Simulation summary

[PBE] Sn3Ge5 (space group P3m1): volume = 28 Å³ per atom